First-principles data

Au₂Ag (Immm, No. 71), Ca in dilute solid solution; DFT (r2SCAN); enthalpy of solution of Ca substituting for Au -1.43 eV; E_sol(Ca_Au) at the solubility limit 1.04 eV; relaxation volume of Ca on the Au site 7.8 Å³; solute–vacancy binding energy of Ca substituting for Au 0.24 eV